DFT results

Formula; Symmetry; Case; Theory; Remark; Highest zone-center phonon frequency [cm-1]
W₄CoAl₇; Imm2, orthorhombic; -; EAM (force field); "doubtful: it relaxed to a cell whose proportions differ from the given one's by over 8%; without LO-TO splitting"; 282
Al2S3; R-3c; -3% biaxial strain in the (0001) plane; PBE; without LO-TO splitting; 424
Mg₄SnGe; P4/mmm, tetragonal; -; SevenNet-l3i5 (machine-learned potential); without LO-TO splitting; 219
C (carbon); -; nanosheet, uniaxial Δa/a0 = +3% at fixed transverse dimensions, with a the shortest lattice vector; GFN1-xTB (tight binding); without LO-TO splitting; 1425
CsLaS₂; R-3m, rhombohedral; ε_biax = +3% in the (0001) plane; PET-OMAD-S (machine-learned potential); without LO-TO splitting; 208
GeS (germanium monosulfide); -; nanosheet, isotropic in-plane strain of +1%; PET-OMat-S (machine-learned potential); without LO-TO splitting; 330
hexagonal CsMgCl3; P63/mmc; -; PET-OMAD-S (machine-learned potential); without LO-TO splitting; 380
V₃WC₄; Pm-3m, cubic; -; MACE-MPA-0 (machine-learned potential); without LO-TO splitting; 537